Computed values

Q: What does TASK give for a Ga vacancy near the interface of Al2O3 on GaN(0001) (1.6 Å into the GaN from interface 2, the N face, (000-1), of GaN against Al2O3, at a site bonded to 4 N) (remark: one site in one model; the defect moves or rebonds away from this site; not converged with the cell's size; the same calculation in HSE06 missed its lab check)?
A: The U_eff (q = +3) is 0.74 eV.

Q: What does DD-PBE0 on HSE06 geometries give for a vacancy of Zr in HfZrO4 (Pc) (polar orthorhombic phase, Hf and Zr in alternate (001) planes, charge -1, spin 1/2, about C1 symmetry, nucleus: Zr with 7 O at 2.09 to 2.32 Å, 2.98 Å from the atom with the most spin) (remark: the state is in doubt)?
A: The C_Q(⁹¹Zr) is -36.6 MHz and the net spin within the atom's Voronoi cell is 0.008 electrons.

Q: What does transition-state theory on r2SCAN+rVV10 give for MoO2Cl2 adsorbed on hydroxyl-covered (-111) face of monoclinic-phase HfO2 with 2.3 singly coordinated and 2.3 bridging OH species per nm² (A = 1.31 nm² per cell) (remark: not checked against measurements)?
A: The Arrhenius E_des for intact molecular desorption at 250 °C is 2.29 eV, the log10 of the attempt frequency for molecular desorption in s⁻¹ at 250 °C is 18.4, the log10 of the molecular desorption rate constant in s⁻¹ at 150 °C is -8.9, the log10 of the molecular desorption rate constant in s⁻¹ at 250 °C is -3.6, the log10 of the molecular desorption rate constant in s⁻¹ at 350 °C is -0.1 and the log10 of the molecular desorption rate constant in s⁻¹ at 450 °C is 2.4.

Q: What does scalar-relativistic r2SCAN give for an isolated neutral Ne–Tl atom pair (lowest-lying state found, rV(r)/(Z_1Z_2) in atomic units) (remark: not checked against measurements; lacks spin-orbit coupling, which matters here)?
A: The φ(r = 0.9 Å) is 0.0125, the φ(r = 1 Å) is 0.00903, the φ(r = 1.1 Å) is 0.00650, the φ(r = 1.2 Å) is 0.00459, the φ(r = 1.3 Å) is 0.00322 and the φ(r = 1.4 Å) is 0.00226.

Task: estimate the PBE0-D3(BJ) result for the gas-phase reaction GaCl2I → GaCl2 + I.
Answer: R(Ga-I_LG) in the reactant, LG = leaving group 2.443 Å, total bond order to the leaving ligand (Wiberg-Mayer analysis) 1.14, compliance-based force constant of the bond that breaks 187 N/m, QTAIM charge of the leaving ligand in the reactant -0.34 e and unrelaxed electronic dissociation energy 311 kJ mol⁻¹

Task: estimate the DFT (r2SCAN) result for one hydrogen atom at an oxygen vacancy site in a-InGaZnO4 (cooling rate of 270 K/ps) (defect charge 0, H lying 2.63 Å from the closest O and bound to Zn at 1.63 and 2.13 Å and to In at 2.16 Å) (remark: a learned potential made the glass).
Answer: Bader net charge on hydrogen -0.44 e

In the lab, SiC (6H, P63mc) shows a defect level above the valence band of 0.6 eV (for Be, acceptor, second of two levels, p-type, Hall effect). In the lab, SiC (phase not stated) shows a defect level above the valence band of 0.42 eV (for Be, Hall mobility, acceptor, one of two levels of double acceptor, simplified analysis, Hall measurements).
Q: What does DD-r2SCAN give for a beryllium atom occupying a carbon lattice site in 4H-SiC (k configuration on the C sublattice, M(q = -1) = 1 μ_B, M(q = -2) = 0 μ_B) (remark: the same atoms are lower as another defect)?
A: The (-/2-) CTL above the VBM is 2.42 eV and the (-/2-) CTL below the CBM is 1.09 eV.

Q: What does transition-state theory on r2SCAN+rVV10 give for the reaction Ru(EtCp)(NC4H4) → C11H12NRu* + H* (by C-H scission; Ru(EtCp)(NC4H4) = (ethylcyclopentadienyl)(pyrrolyl)ruthenium) at a full inhibitor layer of bis(dimethylamino)dimethylsilane (bound by SiMe2(NMe2)2 → SiC6H17N2* + ½ H2; 1.9 per nm²) on Ru (0001), bare (10 Pa gas pressure, 1.57 nm² cell) (remark: not checked against measurements; an unconfirmed saddle; with estimated vibrations)?
A: The Arrhenius parameter E_a for the rate constant from the adsorbed state at 250 °C is 1.09 eV, the log10 of the first-order pre-exponential factor for reaction of the adsorbed species in s⁻¹ at 250 °C is 12.6, the log10(k/s⁻¹) from the adsorbed state at 250 °C is 2.1, the decadic logarithm of the reverse reaction rate constant, k in s⁻¹, at 250 °C is 7.4 and the log10 of the reaction probability at 250 °C is -9.6.